First-principles data

Compound, System, Functional, Remark, E_ads (negative for stable adsorption) [eV]
CH₃I on α-cristobalite SiO₂(101) with 4.9 single silanols per nm², "not dissociated, surface concentration 0.61E14 cm-2", ωB97M-V//r2SCAN+rVV10, the same calculation in r2SCAN+rVV10 missed its lab check, -0.45